We ran RPBE on rescaled rev-vdW-DF2 geometries on a single Mg dopant replacing a host atom 5.2 Å under the Rh(110) surface (remark: the same calculation in rev-vdW-DF2 missed its lab check on pure metals) and found that its substitution energy (Mg taken from solid Mg, Rh returned to solid Rh) is -0.81 eV.
When a substitutional fluorine impurity (F_O) in an amorphous oxide of In and Zn in the atomic ratio 1:1 (O site with Zn–O = 1.95 Å and In–O = 2.05, 2.11 Å before defect formation) is calculated with DFT-r2SCAN (remark: a learned potential made the glass; not checked against measurements; one site in one model; in a larger cell the conduction band may take its electrons; the ion has left its site, so it's more like an interstitial near a neutral vacancy), the transition level below conduction band (+1/-1) is -1.07 eV.
When Co substituting for Si at the coincidence interface of B20 CoSi(001) with Ta-terminated WC-type TaN(0001) (substituting on the most open Si site, one antisite atom per 1.54 nm², matched at 8:21 surface cells, rotated by 0°, TaN strained by -0.5% and -1.5%) is calculated with DFT-r2SCAN (remark: not checked against measurements; an idealized interface, with no sites tried inside the TaN; the host has moments that may be an artifact; the interface was relaxed in a higher electronic state), the segregation energy from a substitutional site in bulk CoSi (negative if bound) is -1.09 eV.
We ran r2SCAN+rVV10 on an antiparallel bilayer of HfSe2 on ZrSe2 with its upper layer shifted 7/12 of the cell's long diagonal from AbC CbA stacking (sites lettered from the bottom, anions in capitals, strained to a common lattice, AbC AcB is at 1/3) (remark: not checked against measurements) and found that its energy relative to AbC AcB stacking is 9.17 meV per unit cell, its interlayer spacing between the facing atomic planes is 3.231 Å and its electrostatic potential step (vacuum above minus below) is -14.9 mV.
We ran DFT-r2SCAN on an additional K atom in porous low-k organosilicate (SiCOH) containing two CH3 groups for every three Si (charge state q = 0, arithmetic mean over cells) (remark: not checked against measurements; the glass is a bond-switching model; charge or spin leaves the guest in some cells) and found that its barrier to migrate 10 Å from its lowest site is 0.33 eV.
We ran optB88-vdW//rev-vdW-DF2 on the migration of CH3C(O)CHC(CH2)O from adsorbed Ni(CH3C(O)CHC(CH2)O)(acac) onto the Ni/Si-terminated NiSi(111) surface to leave adsorbed Ni(acac) (acac: acetylacetonate) (remark: this method puts whole depositions too far uphill; close to its periodic image, so may depend on the cell's size) and found that its reaction energy (each species adsorbed separately) is -0.93 eV.
We ran DFT-PBEsol on wurtzite ZnO containing 4.17 at.% magnesium relative to total cations (cell and ions relaxed to zero stress, single Zn46Mg2O48 SQS cell) (remark: the same calculation in r2SCAN+rVV10 missed its lab check) and found that its optical permittivity perpendicular to c is 5.06 and its optical permittivity along c is 5.12.
When the gas-phase dissociation FeCp(SiH3)(CO)2 → Fe(SiH3)(CO)2 + Cp is calculated with ωB97M-V//ωB97X-D3(BJ) (remark: not checked against measurements; the double hybrid and the other functionals disagree; a ground state's spin is unsure), the bond dissociation energy at 0 K is 4.18 eV.
We ran LAK on r2SCAN geometries on an In atom (with a share of the trapped electrons; neighbours O at 2.07, 2.09 and 2.21 Å; nearest metal Zn at 2.63 Å; 1.83 Å from the defect) at an O vacancy holding one H (charge -1; as H on metal; the missing O was bonded to 2 In, 1 Ga and 1 Zn; nearest metals Zn at 1.8 Å, In at 1.8 Å, Ga at 1.9 Å, In at 2.7 Å and Ga at 3.3 Å) in amorphous InGaZnO4 (cooled at 270 K/ps) (remark: such values missed their lab check, which had only other elements; a learned potential made the glass; it may ionize in a larger cell; metals trap two of the electrons, and in HSE06 such forms are almost never as stable as charge +1; includes a lasting rearrangement of the glass) and found that its quadrupole coupling C_Q of ¹¹⁵In is -361 MHz and its field-gradient asymmetry η is 0.56.
When an Al atom (in C2H6Al; bonded to 2 C, and to 2 Ru of the surface) of reacted AlMe2Cl (split into C2H6Al (on Ru) and Cl (on Al and Ru)) on bare, unpassivated (110) RuAl (at a coverage of 1.00/nm²) is calculated with PBEsol ΔSCF on r2SCAN+rVV10 geometries (remark: not checked against measurements; other products may be lower), the core-level Al 2p3/2 binding-energy shift (relative to Al bonded to 2 C and Cl in gaseous AlMe2Cl, after adding the adsorbate-free surface's work function) is -2.96 eV.
We ran DFT-r2SCAN on Li_Ga in β-Ga2O3 (space group C2/m) (6-fold O-coordinated Ga site, mean distance 2.00 Å, total magnetic moment 1 μB for q = -1 and 0 μB for q = -2, metastable configuration for q = -1) (remark: the host also self-traps holes; from an extrapolated curve; such barriers missed their lab check, and real ones can be far lower) and found that its classical capture barrier from the configuration-coordinate curves (hole capture at charge -2) is 0.05 eV.
We ran rev-vdW-DF2 on Ru(Me-amd)2(CO)2 adsorbed on Ru/Si-terminated CsCl-type RuSi(110) (Me-amd: N,N'-dimethylacetamidinate) (remark: this method missed its lab check) and found that its adsorption energy (negative if bound) is -0.98 eV and its formation energy (against Ru(s), CH4(g), NH3(g), H2O(g) and H2(g)) is 12.17 eV.